Calculated properties

[r²SCAN+rVV10] α-nickel(II) sulfide: formation energy = -0.51 eV per atom [observed: formation enthalpy = -92.8 kJ/mol (NiAs type, 298 K)]
[r2SCAN] corrugated-layer lithium iron(III) oxide: magnetisation μ0M in r2SCAN = 0.00 T
[r²SCAN+D4] C4Cl3N3O2 in Imm2: density = 1.79 g/cm³, energy above competing phases = 103 meV/atom
[r²SCAN+U] B7BeMn8O32Pb8 in P1 (remark: the magnetic order is undecided): largest atomic moment = 3.33 μB, magnetisation = 0.52 T
[r²SCAN+U] cobalt(III) oxide in C2/m: bulk modulus = 168 GPa, shear modulus = 56 GPa, Young's modulus = 151 GPa
[r²SCAN+U] Ni7O8 in Fm-3m: net magnetic moment = 0.00 μB per atom
[the RPA on formation and cohesion (on PBEsol's orbitals)] rubidium tetrafluoroborate in Pnma: cohesive energy by the RPA = 4.60 eV per atom, formation energy by the RPA = -3.16 eV per atom [observed: formation enthalpy = -1880 kJ/mol]
[r²SCAN+rVV10] Na2Be4CP2 in I4/mmm: net magnetic moment = 0.00 μB per atom
[r2SCAN] Sc3ZnB4 in Pmmm: volume = 12.1 Å³ per atom
[r2SCAN] breathing pyrochlore Cr4CuInS8: gain of the lowest order found, collinear or not, over the try's own = 0.0 meV per magnetic atom, gain of a non-collinear order with the crystal held = 0.0 meV per magnetic atom, gain of a non-collinear order over the lowest collinear one = 0.0 meV per magnetic atom, gain of a non-coplanar order over the lowest flat or collinear one = 0.0 meV per magnetic atom, lead of the lowest order, collinear or not, over parallel spins = 4 meV per magnetic atom, magnetisation with spins free to turn = 0.00 T
[r2SCAN] Cd2LiNd in Fm-3m: volume = 23.9 Å³ per atom
[r2SCAN] CoLi2O2 in P-4m2: volume = 9.4 Å³ per atom
[r²SCAN+U] F5MnZn in C2/c: formation energy = -2.67 eV per atom
[r2SCAN] Co4MnPr in Cmmm (remark: 4f levels left out): theoretical band gap = 0.00 eV
[HSEsol] K2NaInP2 in Ibam: net magnetic moment = 0.00 μB per atom
[r²SCAN linear response] FeMnRbS3 in C2221, transition: Curie: Curie-Weiss temperature by linear response = -2849 K, magnon bandwidth by linear response = 242 meV